Crystal, Case, Method, Remark, Result
non-crystalline In–Ga–Zn oxide with [In]:[Ga]:[Zn] = 1:2:1, "Ga atom (bonded to 4 O; 3.26 Å from the defect) at an O vacancy holding two H (charge +2; as one H on metal and a hydroxyl; the missing O was bonded to 1 In, 1 Ga and 1 Zn; nearest metals Zn at 1.9 Å, Ga at 2.1 Å, In at 2.9 Å, Ga at 3.3 Å and Ga at 3.3 Å)", DFT-r2SCAN, such values missed their lab check; a learned potential made the glass, ⁷¹Ga quadrupole coupling constant (C_Q) 14.4 MHz; EFG asymmetry parameter η 0.62
amorphous ternary oxide containing gallium and zinc in a mole ratio of 2 to 1, "Ga atom (bonded to 4 O; 3.14 Å from the defect) at an O vacancy (charge 0; the missing O was bonded to 3 Ga; nearest metals Ga at 1.5 Å, Ga at 1.9 Å, Ga at 2.2 Å, Ga at 3.1 Å and Zn at 3.4 Å)", HSE06 on r2SCAN geometries, such values missed their lab check; a learned potential made the glass; includes a lasting rearrangement of the glass, ⁷¹Ga quadrupole coupling constant (C_Q) -9.3 MHz
amorphous ternary oxide containing gallium and zinc in a mole ratio of 5 to 1, "Ga atom (bonded to 4 O; 3.62 Å from the defect) at an O vacancy holding one H (charge +1; as H on metal; the missing O was bonded to 2 Ga and 1 Zn; nearest metals Ga at 1.6 Å, Zn at 2.3 Å, Ga at 2.8 Å, Ga at 2.8 Å and Ga at 3.2 Å)", LAK on r2SCAN geometries, such values missed their lab check; a learned potential made the glass, ⁷¹Ga quadrupole coupling constant (C_Q) 26.6 MHz
amorphous Ga-Zn oxide (Ga:Zn = 1:1), "Ga atom (bonded to 4 O; 3.64 Å from the defect) at an O vacancy (charge 0; the missing O was bonded to 4 Zn; nearest metals Zn at 1.8 Å, Zn at 1.8 Å, Zn at 1.9 Å, Zn at 3.0 Å and Ga at 3.3 Å)", LAK on r2SCAN geometries, such values missed their lab check; a learned potential made the glass, ⁷¹Ga quadrupole coupling constant (C_Q) 17.6 MHz
amorphous ternary oxide containing indium and gallium in a mole ratio of 1 to 1, "Ga atom (bonded to 4 O; 1.66 Å from the defect) at an O vacancy with one H 4.3 Å away (charge -1; as H on metal; the missing O was bonded to 1 In and 2 Ga; the metals nearest to the vacant site are Ga at 1.6 Å, Ga at 1.7 Å, In at 1.8 Å, Ga at 2.7 Å and Ga at 4.2 Å)", DFT-r2SCAN, "such values missed their lab check; a learned potential made the glass; metals trap two of the electrons, and in HSE06 such forms are almost never as stable as charge +1", ⁷¹Ga quadrupole coupling constant (C_Q) -14.2 MHz; EFG asymmetry parameter η 0.33
amorphous Ga2O3, "Ga atom (neighbours O at 1.86, 1.87 and 1.88 Å; H at 1.62 Å; nearest metal Ga at 3.03 Å; 1.62 Å from the defect) at an O vacancy holding two H (charge +2; as one H on metal and a hydroxyl; the missing O was bonded to 3 Ga; nearest metals Ga at 1.7 Å, Ga at 2.1 Å, Ga at 2.9 Å, Ga at 3.3 Å and Ga at 3.4 Å)", DFT-r2SCAN, such values missed their lab check; a learned potential made the glass, ⁷¹Ga quadrupole coupling constant (C_Q) 10.8 MHz; EFG asymmetry parameter η 0.81
non-crystalline In–Ga–Zn oxide with [In]:[Ga]:[Zn] = 3:2:1, "Ga atom (bonded to 5 O; 3.10 Å from the defect) at an O vacancy holding two H (charge 0; as two H on metals; the missing O was bonded to 1 In, 1 Ga and 1 Zn; nearest metals Ga at 1.8 Å, Zn at 1.9 Å, In at 2.2 Å, Ga at 3.2 Å and Ga at 3.5 Å)", DFT-r2SCAN, "such values missed their lab check; a learned potential made the glass; the sign means little, as η is near 1", ⁷¹Ga quadrupole coupling constant (C_Q) 24.6 MHz; EFG asymmetry parameter η 0.93
non-crystalline In–Ga–Zn oxide with [In]:[Ga]:[Zn] = 2:3:1, "Ga atom (bonded to 5 O; 3.88 Å from the defect) at an O vacancy holding one H (charge +1; as H on metal; the missing O was bonded to 2 In and 2 Ga; nearest metals Ga at 1.9 Å, Ga at 2.2 Å, In at 2.4 Å, In at 2.4 Å and Zn at 3.5 Å)", DFT-r2SCAN, such values missed their lab check; a learned potential made the glass, ⁷¹Ga quadrupole coupling constant (C_Q) 19.9 MHz; EFG asymmetry parameter η 0.30
amorphous In-Ga-Zn oxide (In:Ga:Zn = 2:1:1), "Ga atom (bonded to 4 O; 3.23 Å from the defect) at interstitial H (charge +1; as a hydroxyl; nearest metals Zn at 2.5 Å, In at 2.5 Å, Ga at 2.7 Å, In at 2.7 Å and In at 2.9 Å)", HSE06 on r2SCAN geometries, such values missed their lab check; a learned potential made the glass; includes a lasting rearrangement of the glass, ⁷¹Ga quadrupole coupling constant (C_Q) 19.5 MHz
amorphous In-Ga oxide (In:Ga = 1:5), "Ga atom (bonded to 3 O and 1 H; to 4 O without the defect; 1.52 Å from the defect) at an O vacancy holding one H (charge +1; as H on metal; the missing O was bonded to 3 Ga; nearest metals Ga at 1.5 Å, Ga at 1.9 Å, Ga at 3.4 Å, Ga at 3.6 Å and Ga at 3.6 Å)", DFT-r2SCAN, such values missed their lab check; a learned potential made the glass; includes a lasting rearrangement of the glass, ⁷¹Ga quadrupole coupling constant (C_Q) -32.6 MHz; EFG asymmetry parameter η 0.89
amorphous In-Ga-Zn oxide (In:Ga:Zn = 1:1:2), "Ga atom (bonded to 4 O; 3.32 Å from the defect) at an O vacancy (charge +2; the missing O was bonded to 2 In and 2 Zn; nearest metals Zn at 1.8 Å, In at 2.3 Å, In at 2.3 Å, Zn at 2.8 Å and Ga at 3.3 Å)", HSE06 on r2SCAN geometries, such values missed their lab check; a learned potential made the glass, ⁷¹Ga quadrupole coupling constant (C_Q) -16.8 MHz
amorphous In-Ga oxide (In:Ga = 1:2), "Ga atom (bonded to 4 O; 2.50 Å from the defect) at interstitial H (charge -1; as a hydroxyl; nearest metals Ga at 2.4 Å, Ga at 2.4 Å, Ga at 2.5 Å, In at 2.6 Å and Ga at 3.1 Å)", HSE06 on r2SCAN geometries, "such values missed their lab check; a learned potential made the glass; metals trap two of the electrons, and in HSE06 such forms are almost never as stable as charge +1; includes a lasting rearrangement of the glass", ⁷¹Ga quadrupole coupling constant (C_Q) 14.3 MHz
amorphous ternary oxide containing gallium and zinc in a mole ratio of 1 to 2, "Ga atom (bonded to 4 O at 1.80 to 1.85 Å), defect-free, quenched sample 7", HSE06 on r2SCAN geometries, such values missed their lab check; a learned potential made the glass, ⁷¹Ga quadrupole coupling constant (C_Q) 17.9 MHz
amorphous ternary oxide containing indium and gallium in a mole ratio of 3 to 1, "Ga atom (bonded to 4 O; 3.45 Å from the defect) at an O vacancy (charge 0; the missing O was bonded to 2 In and 2 Ga; nearest metals Ga at 1.7 Å, In at 2.3 Å, Ga at 2.4 Å, In at 2.5 Å and Ga at 3.5 Å)", LAK on r2SCAN geometries, such values missed their lab check; a learned potential made the glass; the structure isn't a minimum in HSE06; it may ionize in a larger cell, ⁷¹Ga quadrupole coupling constant (C_Q) 13.4 MHz
amorphous ternary oxide containing indium and gallium in a mole ratio of 2 to 1, "Ga atom (bonded to 5 O; 3.91 Å from the defect) at an O vacancy (charge +2; the missing O was bonded to 3 In and 1 Ga; nearest metals Ga at 1.8 Å, In at 2.1 Å, In at 2.1 Å, In at 2.6 Å and Ga at 3.8 Å)", HSE06 on r2SCAN geometries, such values missed their lab check; a learned potential made the glass; includes a lasting rearrangement of the glass, ⁷¹Ga quadrupole coupling constant (C_Q) 8.1 MHz
non-crystalline In–Ga–Zn oxide with [In]:[Ga]:[Zn] = 3:1:1, "Ga atom (bonded to 4 O at 1.82 to 1.87 Å), defect-free, quenched sample 6", DFT-r2SCAN, such values missed their lab check; a learned potential made the glass, ⁷¹Ga quadrupole coupling constant (C_Q) 16.1 MHz; EFG asymmetry parameter η 0.18